Calculated properties

According to PBEsol, Si: the Si(001) surface with 1 C and 2 H added, and 2 Si removed, structure b42968 has an E − E_initial of 0.14 eV.